Computed values

With r2SCAN+rVV10, we obtain for SrAgTe2Se4 (I-42m) an electrons per atom (filled shells, Ag 4d) of 9.8, a band centre from the Fermi level (filled shells, Ag 4d) of -3.68 eV, an electrons per atom (filled shells, Te 5s) of 1.9, a band centre from the Fermi level (filled shells, Te 5s) of -11.51 eV, an electrons per atom (filled shells, Te 5p) of 3.7 and a band centre from the Fermi level (filled shells, Te 5p) of -3.62 eV.
Calculations on Y4CP (#15) with r2SCAN+rVV10 yield a resistivity times mean free path along worst axis of 78.3 ×10⁻¹⁶ Ω m² and a spin polarisation of current of 12 %.
With r2SCAN, we obtain for Gd2Fe3Si5 (P4/mnc) an electrons per atom (filled shells, Si 3p) of 2.8 and a band centre from the Fermi level (filled shells, Si 3p) of -3.93 eV.
Calculations on BaSn3As3 (R-3) with r2SCAN+rVV10 yield a band centre from the Fermi level (filled shells, As 4s) of -10.28 eV, an electrons per atom (filled shells, As 4p) of 3.9 and a band centre from the Fermi level (filled shells, As 4p) of -2.32 eV.
Calculations on C6H7N5O4S (#2) with r2SCAN+rVV10 yield a bulk modulus of 22 GPa.
Calculations on In15Mg4La (#123) with r2SCAN yield a formation energy of -0.16 eV/atom.
Calculations on La5AsS5 (#12) with r2SCAN+rVV10 yield a states at the Fermi level of 0.33 per eV per atom.
Calculations on Cu2TiSn (P4/mmm) with r2SCAN yield a quadrupole coupling size (Ti) of 7.48 MHz, a highest NQR line (Ti) of 1.60 MHz, a field gradient Vzz (Sn) of 17.9 ×10²¹ V/m² and a field gradient's asymmetry (Sn) of 0.00.
Calculations on Ta3V8Al (P3m1) with r2SCAN yield an electrons per atom (filled shells, Ta 5d) of 4.1, a band centre from the Fermi level (filled shells, Ta 5d) of -1.69 eV, an electrons per atom (filled shells, V 3d) of 4.0, a band centre from the Fermi level (filled shells, V 3d) of -1.41 eV, an electrons per atom (filled shells, Al 3p) of 2.6 and a band centre from the Fermi level (filled shells, Al 3p) of -2.80 eV.
With r2SCAN, we obtain for Hf4In5Al2 (P2/m) a nearest neighbours (Al–Al) of 2.63 Å, a nearest neighbours (In–Al) of 2.82 Å, a nearest neighbours (Hf–Al) of 2.90 Å and a nearest neighbours (In–In) of 2.97 Å.
With r2SCAN, we obtain for Pt2CoMn (#123) a bulk modulus of 192 GPa.
Calculations on Mg8La (#139) with r2SCAN yield a mean Bader charge (La) of 0.46 e and a mean Bader charge (Mg) of -0.06 e.